Computed values

Task: estimate the LAK on r2SCAN geometries result for an In atom (bonded to 5 O; 3.47 Å from the defect) at an O vacancy (charge +2; the missing O was bonded to 2 In and 2 Zn; nearest metals In at 2.2 Å, Zn at 2.3 Å, Zn at 2.4 Å, In at 2.5 Å and In at 3.4 Å) in amorphous In-Ga-Zn oxide (In:Ga:Zn = 4:2:3) (remark: such values missed their lab check, which had only other elements; a learned potential made the glass).
Answer: ¹¹⁵In NQCC (C_Q) -140 MHz

Q: What does HSE06 on r2SCAN geometries give for an In atom (bonded to 5 O at 2.08 to 2.19 Å) in In-Ga-O in the amorphous phase (In:Ga at. ratio 1:1) (defect-free, quenched sample 4) (remark: such values missed their lab check, which had only other elements; a learned potential made the glass)?
A: The ¹¹⁵In NQCC (C_Q) is 154 MHz.

Q: What does LAK on r2SCAN geometries give for an In atom (bonded to 5 O; to 6 O without the defect; 2.41 Å from the defect) at an O vacancy (charge +2; the missing O was bonded to 4 In; nearest metals In at 2.2 Å, In at 2.4 Å, In at 2.4 Å, In at 2.7 Å and In at 4.0 Å) in amorphous In2O3 (remark: such values missed their lab check, which had only other elements; a learned potential made the glass; the sign means little, as η is near 1)?
A: The ¹¹⁵In NQCC (C_Q) is -195 MHz.

Task: estimate the HSE06 on r2SCAN geometries result for an In atom (neighbours O at 2.10, 2.12, 2.17 and 2.33 Å; H at 1.85 Å; nearest metal In at 3.04 Å; 1.85 Å from the defect) at an O vacancy holding one H (charge +1; as H on metal; the missing O was bonded to 1 In and 3 Zn; nearest metals Zn at 2.0 Å, In at 2.1 Å, Zn at 2.4 Å, Zn at 2.5 Å and Zn at 3.4 Å) in amorphous In-Ga-Zn oxide (In:Ga:Zn = 3:1:2) (remark: such values missed their lab check, which had only other elements; a learned potential made the glass).
Answer: ¹¹⁵In NQCC (C_Q) 198 MHz and electric-field-gradient (EFG) asymmetry η 0.46